According to r2SCAN, Ag in an interstitial position in a-O-In-Ga-Zn (14.3 at.% In, 14.3 at.% Ga and 14.3 at.% Zn, balance O) (mean of the individual site values) (remark: the same calculation in HSE06 failed its lab check; a learned potential made the glass) has a (3+/2+) charge transition level above the VBM of -0.15 eV, a (2+/+) charge transition level above the VBM of 0.17 eV and a (3+/+) charge transition level above the VBM of 0.01 eV.

According to HSE06, P incorporated on the Hf site in a-O-Hf (33.3 at.% Hf, balance O) (mean of the individual site values) (remark: this method failed its lab check; a learned potential made the glass) has a (+/0) charge transition level above the VBM of 4.62 eV, a (+/0) charge transition level below the CBM of 1.04 eV, a (0/-) charge transition level above the VBM of 2.60 eV, a (0/-) charge transition level below the CBM of 3.05 eV, a (+/-) charge transition level above the VBM of 3.61 eV and a (+/-) charge transition level below the CBM of 2.04 eV.